{"formula": "ordered In₀.₅Al₀.₅P₀.₅As₀.₅", "sg": "#25", "case": "biaxially strained by +3% in the (001) plane", "xc": "rVV10", "volume [Å³ per atom]": 25.8}
{"formula": "ordered Sc₀.₂₅In₀.₂₅Ga₀.₅N", "sg": "#166", "case": "biaxially strained by -2.4% in the (0001) plane", "xc": "PBEsol", "volume [Å³ per atom]": 10.2}
{"formula": "Ta₃Te₂", "sg": "#139", "xc": "rVV10", "volume [Å³ per atom]": 23.2}
{"formula": "Ag₄CuSi", "sg": "#123", "xc": "PBEsol", "volume [Å³ per atom]": 17.4}